Calculated properties

HSE06 run on SiO₂ on Si(111), Si dangling bond (backed by three Si, a centre of the Pb family) near the interface, 0.8 Å into the Si from interface 2 (remark: one site in one model; this method failed its lab check) finished: transition level above valence band of amorphous SiO2 (0/-1) = 4.61 eV, transition level below conduction band of amorphous SiO2 (0/-1) = 2.87 eV
HSE06 run on interstitial C defect in the near-interface region of a SiO₂/4H-SiC(11-20) stack, 4.7 Å into the amorphous SiO2 from interface 1, bonded to 2 O + 1 Si at charge +2, bonded to 1 O + 2 Si at charge -2 (remark: one site in one model; a metastable level; includes a wider rearrangement of the stack; the defect moves or rebonds away from this site; not converged with the cell's size; this method missed its lab check) finished: transition level above valence band of amorphous SiO2 (+1/0) = 2.96 eV, transition level below conduction band of amorphous SiO2 (+1/0) = 4.51 eV